{"formula": "Au2(SeO3)2(SeO4)", "sg": "No. 36", "case": "O interstitial (O_i), reservoirs: phases into which the host would decompose", "xc": "r²SCAN+rVV10 with HSE06 band edges", "formation energy with Fermi level at valence band top (charge +1) [eV]": -0.17, "formation energy with Fermi level at valence band top (charge 0) [eV]": 2.16, "formation energy with Fermi level at valence band top (charge -1) [eV]": 4.88, "formation energy with Fermi level at valence band top (charge -2) [eV]": 8.16}